Simulation summary

Task: estimate the rev-vdW-DF2//r2SCAN+rVV10 result for the etch step (*NH)SiF2(CH3) + HCl(g) → *NH2 + SiClF2(CH3)(g) (HCl breaking the last Si-N back bond) on α-cristobalite SiO₂(101) slab terminated by 4.9 single Si–OH groups per nm² of surface (computational cell spanning 1.63 nm² in the surface plane) (remark: not checked against measurements).
Answer: energy change on adsorption of the intact reactant (negative if bound) -0.30 eV, E(separated products) − E(separated reactants) 0.00 eV, energy of reaction for the most favourable site examined, with reactants and products at infinite separation -0.14 eV, ΔE_rxn from isolated reactants to adsorbed products (before desorption) -0.43 eV and energy required to desorb the volatile reaction product 0.44 eV

Task: estimate the r2SCAN+rVV10 result for the etch step (*Ge)(*GeF)2GeF + HF(g) → (*GeF)2GeF2 + *GeH (HF breaking the Ge-Ge back bond) on F-terminated Ge(110) (one F per surface Ge atom) (computational cell spanning 1.36 nm² in the surface plane) (remark: not checked against measurements).
Answer: energy change on adsorption of the intact reactant (negative if bound) -0.42 eV and product energy relative to the separated reactants -0.09 eV

Task: estimate the r2SCAN+rVV10 result for the etch step H2O2(g) → H2O (near the surface, with no covalent bond to it) + O (on the site's own Si and its neighbour Si), with the surface's Si-Si (the named bond) parted (the first reaction of H2O2 near the Si-Si chain bond of (*Si)(*SiH)Si(OH)2; once the site has reacted with 1 H2O) on H-terminated Si(110) (one H per surface Si atom) (computational cell spanning 1.25 nm² in the surface plane) (remark: not checked against measurements).
Answer: energy change on adsorption of the intact reactant (negative if bound) -0.62 eV and product energy relative to the separated reactants -5.58 eV